Within HISS, Be on Ga's site next to Mg on Ga's site in wurtzite GaN (P63mc) (net spin 1 μB at charge +1 and 0 μB at charge 0) (remark: one charge is never the lowest (negative U); the spin is unsure) is found to have a mass-weighted displacement ΔQ between the charge states (+1/0) of 2.02 amu^½ Å and a largest displacement of an atom between the charge states (+1/0) of 0.17 Å. Within DD-r2SCAN, interstitial F in α-quartz SiO2 (P3221) (net spin 0 μB at charge +1 and 1 μB at charge 0, in a metastable form at charge 0) (remark: the same atoms are lower as another defect) is found to have a mass-weighted displacement ΔQ between the charge states (+1/0) of 3.46 amu^½ Å and a largest displacement of an atom between the charge states (+1/0) of 0.34 Å. A nitrogen atom occupying an oxygen lattice site in o-HfO2 (Pca2_1) (O site with Hf coordination number 3 and average bond distance 2.10 Å, supercell moment 1 μB for charge +2, 0 μB for charge +1, metastable atomic arrangement for charge +1) was studied in DD-r2SCAN, where its mass-weighted displacement ΔQ between the charge states (+2/+1) equals 2.77 amu^½ Å and its largest displacement of an atom between the charge states (+2/+1) equals 0.21 Å. Within HSE06, a chlorine atom occupying a carbon lattice site neighboring fluorine at an interstitial site in 4H-SiC (at a hexagonal (h) C lattice site, total spin moment 0 μB in the 0 charge state and 1 μB in the -1 charge state, a metastable rather than ground state in the 0 charge state) is found to have a mass-weighted displacement ΔQ between the charge states (0/-1) of 1.57 amu^½ Å and a largest displacement of an atom between the charge states (0/-1) of 0.25 Å. An yttrium atom occupying a zirconium lattice site neighboring a missing oxygen atom in ordered Hf0.5Zr0.5O2 (Pc) (on the O sublattice with 1 Hf and 2 Zr neighbours, average bond length 2.11 Å, total magnetization 0 μB for q = +1 and 1 μB for q = 0) was studied in HISS, where its mass-weighted displacement ΔQ between the charge states (+1/0) equals 3.10 amu^½ Å and its largest displacement of an atom between the charge states (+1/0) equals 0.24 Å. A tantalum atom occupying a zirconium lattice site in monoclinic ZrO2 (P2_1/c) (net magnetization 0 μB (q = +1), 1 μB (q = 0)) was studied in r2SCAN, where its mass-weighted displacement ΔQ between the charge states (+1/0) equals 1.16 amu^½ Å and its largest displacement of an atom between the charge states (+1/0) equals 0.09 Å. Within HSE06, interstitial hydrogen near the interface between nitrided SiO2 and 4H-SiC(11-20) (4.9 Å inside a-SiO2 from interface 2, coordinated by 1 O (q = +1) or 1 Si (q = -1)) (remark: one site in one model; its depth differs with its charge; this method missed its lab check; includes rebonding) is found to have a mass-weighted displacement ΔQ between the charge states (+1/-1) of 6.4 amu^½ Å. O_i point defect near the interface of a-Al2O3 on a-InGa3Zn2O8 (in amorphous Al2O3, 2.4 Å away from interface 1, relaxed coordination 3 × Al + 1 × O in charge state 0 and 4 × Al in charge state -2) was studied in HSE06 (remark: one site in one model; a metastable level; this method missed its lab check; includes rebonding), where its mass-weighted displacement ΔQ between the charge states (-1/-2) equals 10.9 amu^½ Å. A beryllium atom occupying a gallium lattice site in β-Ga2O3 (C2/m) (4-coordinate Ga site, mean Ga–O bond length 1.84 Å, spin-only moments 2 μB (charge +1) and 1 μB (charge 0)) was studied in r2SCAN (remark: the same atoms are lower as another defect; one charge would lose its carrier to a band), where its mass-weighted displacement ΔQ between the charge states (+1/0) equals 1.86 amu^½ Å and its largest displacement of an atom between the charge states (+1/0) equals 0.18 Å. Cl on N's site in wurtzite AlN (P63mc) (net spin 0 μB at charge 0 and 1 μB at charge -1) was studied in r2SCAN, where its mass-weighted displacement ΔQ between the charge states (0/-1) equals 1.43 amu^½ Å and its largest displacement of an atom between the charge states (0/-1) equals 0.14 Å. near-interface N_O in an a-HfO2/a-InGa3Zn2O8 stack (interface 1, depth 1.1 Å into a-HfO2, 3 hafnium neighbors) was studied in HSE06 (remark: one site in one model; includes a wider rearrangement of the stack; not converged with the cell's size; this method missed its lab check; includes rebonding), where its mass-weighted displacement ΔQ between the charge states (+4/-1) equals 38.0 amu^½ Å. An antimony atom occupying a hafnium lattice site in HfSiO4 (I4_1/amd) (net magnetization 0 μB (q = -3), 1 μB (q = -4)) was studied in HSE06 (remark: one charge is never the lowest (negative U)), where its mass-weighted displacement ΔQ between the charge states (-3/-4) equals 3.79 amu^½ Å and its largest displacement of an atom between the charge states (-3/-4) equals 0.28 Å.